Compound; Case; Theory; Result
wurtzite GaN; nearest-neighbor As(N)–B(Ga) pair, charge 0, atom: As with 1 B at 2.02 Å and 3 Ga at 2.28 Å, part of the defect; r²SCAN; net Bader charge on As in the ground state -0.88 e
CuAu-I ordered GaInAs2; nearest-neighbor V(As)–V(In) pair, alternating In and Ga (001) planes (real alloy largely random), charge state 0; r²SCAN; "Bader charge of one As atom 2.8 Å from the defect center -0.53 e; 2-atom average of the As net atomic charge (Bader) at 3.0 Å from the defect center -0.53 e; Bader charge of one In atom 3.6 Å from the defect center 0.67 e; 2-atom average of the Ga net atomic charge (Bader) at 3.7 Å from the defect center 0.62 e; 2-atom average of the As net atomic charge (Bader) at 4.2 Å from the defect center -0.68 e; Bader charge of one Ga atom 4.2 Å from the defect center 0.64 e"